Calculated properties

With r2SCAN+rVV10, we obtain for the band of the bend of CH bonded to two C and Hf (mixed with the rock of CH3 bonded to N; the 2nd highest in wavenumber of 6 such; one mode per cell) at the reacting site after the step Si-H* + HfCp(NMe2)3 → Si-Hf(C5H5)(NMe2)2* + HNMe2 on H-terminated Si(100)-(2×1) (one H per dimer atom) (cell area 1.2 nm²) (remark: the product may have lower forms) a harmonic wavenumber of 1276 cm-1 and a harmonic wavenumber with D in place of H of 1002 cm-1. With r2SCAN+rVV10, we obtain for the band of the bend of NH bonded to Hf and Si (one mode per cell) at the reacting site after the step N-H* + Hf(NEtMe)4 → N-Hf(NEtMe)3* + HNEtMe on NH2-terminated α-cristobalite SiO2(101) (4.9 NH2/nm²) (cell area 1.6 nm²) (remark: such values missed their lab check in r2SCAN+rVV10; one of several forms of this termination; the product may have lower forms) a harmonic wavenumber of 1053 cm-1.